Computed values

Compound & Symmetry & Case & Theory & Remark & Result \\
\hline
CdTe (cadmium(II) telluride) & F4̄3m, cubic & sheared along [11̄0] on (111), cell otherwise free to relax & DFT-r2SCAN & - & volume strain ε_V under 21% applied shear strain -1.8 %; volume strain ε_V under 24.5% applied shear strain -2.5 %; volume strain ε_V under 28% applied shear strain -3.5 %; volume strain ε_V under 31.5% applied shear strain -4.5 %; volume strain ε_V under 35% applied shear strain -5.6 %; volume strain ε_V under 38.5% applied shear strain -6.7 % \\
reaction (Cp)* → cyclo[CCHCHCHCH]* + H* on Si-terminated PtSi(011) (axes b < a < c) & - & - & rev-vdW-DF2 & not checked against measurements & reaction energy with each species adsorbed separately -0.09 eV \\
amorphous Al₂O₃ with 7.2 OH groups/nm² & - & Al atom (bonded to O and 2 C, and to O of the surface) of intact adsorbed AlMe2(OiPr), surface concentration Γ = 0.90 nm⁻² & PBEsol ΔSCF on r2SCAN+rVV10 geometries & not checked against measurements; one small patch, and a learned potential made the glass; the surface is metastable, as it has a lower form; a bond of the surface opens & Al 2p3/2 BE shift from Al coordinated to O and 2 C in dimethylaluminum isopropoxide (DMAI) vapor -0.93 eV \\
gaseous AlMe(OH)2 & - & name: dihydroxo(methyl)aluminium & binary-encounter-Bethe (BEB) theory on Hartree-Fock orbitals with an ωB97M-V threshold & not checked against measurements & ionization rate constant K_iz for Maxwellian electrons at T_e = 2 eV 1.1e-16 m³/s; ionization rate constant K_iz for Maxwellian electrons at T_e = 3 eV 1.1e-15 m³/s; ionization rate constant K_iz for Maxwellian electrons at T_e = 5 eV 9e-15 m³/s; ionization rate constant K_iz for Maxwellian electrons at T_e = 10 eV 5.4e-14 m³/s \\
Ti (titanium) & P6₃/mmc, hexagonal & osmium on the titanium site at the prism-plane a-type edge dislocation, b = 1/3⟨11-20⟩, ξ ∥ [0001], gliding on (11̄00), periodic images of the defect 9.2 Å apart along the line & DFT-PBEsol & the same calculation in r2SCAN missed its lab check in other metals & binding energy to the dislocation (positive = attractive) 1.04 eV \\
beta-gallium sesquioxide & - & fluorine-vacancy pair (F_O–V_Ga), lowest formation energy configuration for each q & DFT-r2SCAN & the supercell may bias an open shell's anisotropy; not checked against measurements & gradient of formation energy against tensile biaxial strain, (001) plane, charge -1, p-type limit (E_F at VBM) 153 meV/%; dE_f/dε (uniaxial stress ∥ [100], tensile ε > 0, q = -1, E_F = E_VBM) -5 meV/% \\
amorphous SiO2 with 4.1 OH per nm² & - & reaction O-[C4H12NSi]* + HfI4 → O-HfI3* + [C4H12NSi]I at a full inhibitor layer of bis(dimethylamino)dimethylsilane (bound by SiMe2(NMe2)2 + H* → SiC4H12N* + C2H7N; 2.1 per nm²), less one molecule per cell,, 1.45 nm² cell & r2SCAN+rVV10 & not checked against measurements; one patch of a glass that a learned potential made; the reference layer relaxed to a lower form; the slab has a lower form & transition-state energy relative to the separated reactants 0.92 eV; energy barrier with respect to the adsorbed state 1.74 eV; reaction energy from the separated reactants to the adsorbed products -0.20 eV; energy of the separated products relative to the separated reactants 0.40 eV \\
a single W adatom at a B step (with a triangular microfacet) of Au(111) & - & - & RPBE & the same calculation in r2SCAN+rVV10 missed its lab check on barriers; it may sink or react before it hops & hopping activation energy on the upper side of the step, on the terrace 0.112 eV \\
hydroxylated monoclinic ZrO₂(1̄11) facet bearing 4.5 bridging OH groups per square nanometer & - & reaction Ru(chd)(CO)3 → Ru(chd)(CO)2* + CO (Ru(chd)(CO)3 = tricarbonyl(1,3-cyclohexadiene)ruthenium), 1.33 nm² periodic slab, gas held at 10 Pa & transition-state theory on ωB97M-V//r2SCAN+rVV10 & r2SCAN+rVV10 missed its lab check on sticking probabilities & Arrhenius activation energy at 250 °C, relative to the adsorbed state 1.46 eV; log10 k_fwd (k_fwd in s⁻¹, adsorbed reactant) at 250 °C -1.3; log10(k_−1/s⁻¹) for the reverse step at 250 °C 4.7; lg of the reactive collision probability at the surface at 250 °C -11.9 \\
bare (001) face of TiSi₂ in the C54 structure (Strukturbericht notation) & - & reaction Hacac → acac* + H* (by O-H scission; Hacac = acetylacetone (enol)), 1.57 nm² periodic slab, gas held at 10 Pa & transition-state theory on rev-vdW-DF2//r2SCAN+rVV10 & this method missed its lab check on sticking probabilities; its electronic state is in doubt; other bonds change too; the slab has a lower form & Arrhenius activation energy at 250 °C, relative to the adsorbed state 0.69 eV; log10 k_fwd (k_fwd in s⁻¹, adsorbed reactant) at 250 °C 5.4; log10(k_−1/s⁻¹) for the reverse step at 250 °C 0.1; lg of the reactive collision probability at the surface at 250 °C 0.0 \\
dissociation of adsorbed SiHCl₂ into adsorbed SiHCl and an adsorbed Cl atom on Si-terminated IrSi(011) (axes b < a < c) & - & - & RPBE//rev-vdW-DF2 & - & E_a from the adsorbed reactant 0.12 eV \\
dhcp lanthanum metal & - & - & RPBE + Boltzmann transport with electron-phonon scattering & the same calculation in r2SCAN missed its lab check on Hall coefficients for a constant mean free path; the structure isn't fully relaxed; the lattice has imaginary phonons at 295 K in one or more functionals; the mean free path is too short for Boltzmann transport to be reliable & ordinary R_H at 295 K (H ∥ a, low-field limit, negative if electron-like) -1.06 ×10⁻¹⁰ m³/C; low-field ordinary R_H (295 K, H ∥ c) -2.96 ×10⁻¹⁰ m³/C; ordinary R_H at 295 K (low-field limit, directional average, negative if electron-like) -1.70 ×10⁻¹⁰ m³/C; lattice-scattering-limited Hall mobility at 295 K based on averages over directions 1.5 cm²/(V s) \\
a-ZrO₂ between platinum (111) contacts & - & Pt atom (bonded to 12 Pt at 2.74 to 2.83 Å; 4.6 Å into the electrode from the electrode's outer plane) in a stack & PBEsol ΔSCF on r2SCAN geometries & atoms' shifts narrowly missed their lab check; one small model of the interface & Pt 4f BE shift vs. the electrode-interior average 0.01 eV; initial-state contribution to the Pt 4f core-level shift relative to the mean line inside the electrode 0.01 eV; final-state (screening) contribution to the Pt 4f binding-energy shift, referenced to the electrode-interior average 0.00 eV \\
wurtzite AlN with In on 25% of the cation sites, with the dopants confined to every second basal plane & - & stress-free, Al36In12N48 cell & DFT-PBEsol & the same calculation in r2SCAN+rVV10 missed its lab check & ε_∞,⊥ 5.23; ε_∞,∥ 5.50 \\
amorphous InGaZnO4 (cooled at 3 K/ps) & - & In atom (bonded to 5 O; 3.17 Å from the defect) at an O vacancy holding two H (charge 0; as two H on metals; the missing O was bonded to 1 In, 1 Ga and 1 Zn; nearest metals Zn at 2.1 Å, In at 2.1 Å, Zn at 2.7 Å, Ga at 3.0 Å and Ga at 3.1 Å) & HSE06 on r2SCAN geometries & such values missed their lab check, which had only other elements; a learned potential made the glass & QCC C_Q for In-115 297 MHz \\
wurtzite Ga0.75Sc0.25N with Y on 16.7% of the cation sites & - & stress-free, one quasi-random Ga28Sc12Y8N48 cell & r2SCAN+rVV10 & this method missed its lab check & ε_∞,⊥ 5.96; ε_∞,∥ 6.08 \\
a-InGaO (In:Ga = 1:1) & - & Ga atom (bonded to 5 O; to 4 O without the defect; 3.79 Å from the defect) at an O vacancy holding one H (charge -1; as H on metal; the missing O was bonded to 1 In and 2 Ga; nearest metals In at 1.5 Å, Ga at 1.7 Å, Ga at 2.7 Å, Ga at 3.5 Å and In at 3.7 Å) & HSE06 on r2SCAN geometries & such values missed their lab check; a learned potential made the glass; metals trap two of the electrons, and in HSE06 such forms are almost never as stable as charge +1 & gallium-71 quadrupolar coupling C_Q -10.2 MHz \\
cubic diindium trioxide & - & nitrogen-hydrogen pair (N_O–Hᵢ), charge +1, spin 1/2, about C1 symmetry, nucleus: In with 5 O at 2.14 to 2.32 Å and 1 N at 2.15 Å, 2.15 Å from the atom with the most spin & DD-PBE0 on HSE06 geometries & this charge is never the stable one; the sign means little, as η is near 1 & quadrupolar coupling constant C_Q of ¹¹⁵In -220 MHz \\
gas-phase reaction ZnH(OMe) → ZnH2 + HCHO & - & - & PBE0-D3(BJ) & not checked against measurements & single-step enthalpy barrier at 298 K 150.0 kJ mol⁻¹; single-step entropy of the transition state relative to the reactants at 298 K and 1 bar -9 J/(mol K) \\
gas-phase reaction CH3C(CH2)OH → CH2C(CH2)OH + H & - & - & RPBE//PBE0-D3(BJ) & not checked against measurements & reaction enthalpy at 298 K 348.4 kJ mol⁻¹ \\
silicon (100)-(2×1) surface in which every dimer carries one OH group and one hydrogen atom (OH always on the same side of the row) & - & reaction Si-H* + aniline → Si-NHPh* + H2, surface cell area 1.18 nm² & HSE06-D3(BJ)//r2SCAN+rVV10 & not checked against measurements & reaction energy from the separated reactants to the adsorbed products -0.45 eV; energy of the separated products relative to the separated reactants -0.35 eV; overall reaction energy, separated reactants to separated products (annealed surface) -0.52 eV; desorption energy of the gaseous by-product 0.11 eV \\
vapor-phase conversion of SiF₄ and SiH₃N(CH₃)₂ into SiF₃N(CH₃)₂ and SiH₃F by exchange of ligands & - & - & ωB97X-D3(BJ) & - & 298 K reaction entropy at 1 bar 8.7 J/(mol K); ΔZPVE from reactants to products 0.2 kJ mol⁻¹ \\
regular Si-O bond near the interface of Al2O3 on Si(001) & - & 0.0 Å into the Si from interface 1, the upper (001) face of Si against Al2O3, total charge 0, reaction: Si-O + H2O → Si-OH + H-O & r2SCAN + transition-state theory with a kT/h prefactor & one path at one site in one model; the bonds that change differ from those named; not checked against measurements & order of magnitude, log10(k/s⁻¹), of the forward rate with zero-point vibrational energy correction at 125 °C -13.5; order of magnitude, log10(k/s⁻¹), of the forward rate with zero-point vibrational energy correction at 400 °C -2.5; log10 of the reverse-reaction rate per second with zero-point vibrational energy correction, 125 °C 2.4; log10 of the reverse-reaction rate per second with zero-point vibrational energy correction, 400 °C 6.9 \\
NiAl & Pm-3m & Mn on Ni's site & DFT-r2SCAN & it's magnetic in only some functionals & Ω_rel (supercell size: 216 sites) 4.9 Å3; d_min(defect–Al) 2.55 Å; net atomic charge of the Mn defect atom from Bader analysis -0.76 e; Mn defect site moment along the supercell's total magnetic moment 3.13 μB \\